First-principles data

Compound & Symmetry & System & Method & Remark & Result \\
\hline
intermetallic Ru₃RhSn₈ & P422, tetragonal & +2% (100) biaxial strain, out-of-plane dimension fixed & r2SCAN meta-GGA & - & theoretical band-gap energy 0.0 eV \\
CaZnSe2 & R-3m & - & HISS & - & conduction-band effective mass 0.33 m₀ \\
intermetallic MgScPtRh & F-43m, cubic & - & r²SCAN-L & - & theoretical band-gap energy 0.0 eV \\
SrGe₂Br₅Cl & Cm, monoclinic & - & r²SCAN+rVV10 & - & density ρ 3.958 g/cm³; average nearest-neighbor distance 2.797 angstrom; lattice parameter a 17.06 angstrom; length of lattice vector b 4.150 angstrom; c-axis length 7.996 angstrom; angle between the a and c axes of the conventional cell 98.20 degrees \\
intermetallic Ni₂AgCuIn₂ & P3m1, trigonal & - & HSEsol & - & electronic density of states near the Fermi level (within about 0.2 eV) 0.327 states/eV per atom \\
Na2HPS4 & P1 & - & r2SCAN meta-GGA & - & ΔH_f -0.8 eV per atom \\
Ti₄P₅ (titanium phosphide) & I4/m, tetragonal & - & DFT-LDA & - & ΔH_f -1.0 eV per atom \\
Cd₄ZnSSe₄ & Imm2, orthorhombic & - & r2SCAN meta-GGA & - & volume per atom 27 Å³ per atom \\
inverse perovskite AlSc₃N & - & - & r2SCAN meta-GGA & - & Poisson's ratio (Hill) 0.182; longitudinal sound speed in the polycrystalline material 8.405 km/s; transverse wave speed c_T in a polycrystalline solid 5.238 km/s; θ_D from the mean sound velocity 666.1 K \\
hcp gold & P6₃/mmc, hexagonal & - & r2SCAN meta-GGA & - & lowest Γ-point phonon frequency excluding acoustic modes (imaginary reported as negative) 33.74 cm-1 \\
SrYSi₄ (strontium yttrium silicide) & I-4m2, tetragonal & - & PET-OMat-S (machine-learned potential) & without LO-TO splitting & highest Γ-point phonon frequency 484 cm-1 \\
laitakarite (Bi₄Se₃) & - & - & DFT-LDA & - & lowest Γ-point phonon frequency excluding acoustic modes (imaginary reported as negative) 30.04 cm-1 \\
Ag9Pt & P4/mmm & - & PET-OMat-S (machine-learned potential) & - & volume per atom 18 Å³ per atom \\
intermetallic Ti₂Ag & I4/mmm, tetragonal & +1% [100] uniaxial strain & GAM & - & electronic density of states near the Fermi level (within about 0.2 eV) 0.728 states/eV per atom; average Fermi velocity 3.101 10⁵ m/s; strain-induced change in total energy 0.033 meV/atom; σ (uniaxial, tension positive) 1.203 GPa \\
In₅NAs₄ & Imm2, orthorhombic & - & r²SCAN+rVV10 & - & ΔH_f -0.2 eV per atom \\
CsKAgSb (cesium potassium silver antimonide) & P2₁/m, monoclinic & (001) plane strained biaxially by -1.2% & r2SCAN meta-GGA & - & volume per atom 38 Å³ per atom \\
intermetallic LaNi₂Ga & R-3m, rhombohedral & - & DFT (PBEsol) & - & bulk modulus K 93 GPa \\
CuNa₅O₂Te & P4/mmm, tetragonal & - & DFT (PBEsol) & - & θ_D from the mean sound velocity 277.6 K \\
intermetallic W₈Hg & I4/mmm, tetragonal & +1.2% [001] uniaxial strain & HSE06 hybrid DFT & - & volume per atom 16 Å³ per atom \\
BSi₂As & I-42d, tetragonal & (001) plane strained biaxially by -1.5% & HSE06 hybrid DFT & - & theoretical band-gap energy 0.6 eV \\
Ta₂NbS₆ (tantalum niobium sulfide) & Cm, monoclinic & - & optPBE-vdW & - & ΔH_f -1.2 eV per atom \\
ordered Ge₀.₅Si₂.₅C & Amm2, orthorhombic & at 1.5 GPa & MACE-MPA-0 (machine-learned potential) & doubtful: it relaxed to a cell whose proportions differ from the given one's by over 8% & lowest Γ-point phonon frequency excluding acoustic modes (imaginary reported as negative) 109.7 cm-1 \\
Sr2AsCl & R-3m & - & PBEsol+D3 & - & ΔH_f -1.9 eV per atom \\
intermetallic Ag₃CeBi₂ & P-3m1, trigonal & - & DFT (PBEsol) & - & volume per atom 24 Å³ per atom \\
MnMg₄Se₂Te₃ & Imm2, orthorhombic & - & PBEsol+U & not the ground state & largest on-site spin moment 4.598 μB \\
ZrZnSb2 & Amm2 & - & HSE06 hybrid DFT & doubtful: it includes the strain energy of another functional's geometry & ΔH_f -0.4 eV per atom \\
MgK₂GeTe₄ & I-42m, tetragonal & - & HSE06 hybrid DFT & - & ΔH_f -0.8 eV per atom \\
CoPdNi4 & P3m1 & +2.4% uniaxial strain along [11-20], other dimensions held & EAM (force field) & - & lowest Γ-point phonon frequency excluding acoustic modes (imaginary reported as negative) 54.61 cm-1 \\
intermetallic Ta₂BeCo₃ & R-3m, rhombohedral & - & PBEsol+DMFT & - & max. long-lived d moment (PM state) 0.136 μB; largest instantaneous d-shell magnetic moment 1.444 μB; effective mass enhancement 1.218 \\
Ra₂MgCaSe₄ (radium magnesium calcium selenide) & P2/m, monoclinic & - & r²SCAN+D3(BJ) & - & directional harmonic mean hole mass ⟨1/m_h*⟩⁻¹ 0.406 m₀ \\
PbPtSeTe & Pmn2₁, orthorhombic & - & PBEsol+SOC & - & electronic density of states near the Fermi level (within about 0.2 eV) 0.451 states/eV per atom \\
Zn₂Ba₂O₂SeTe & P3m1, trigonal & - & r²SCAN+D3(BJ) & - & lowest Γ-point phonon frequency excluding acoustic modes (imaginary reported as negative) 44.92 cm-1; orientationally averaged electronic relative permittivity ε_r,∞ 5.274; directionally averaged long-wavelength refractive index 2.296 \\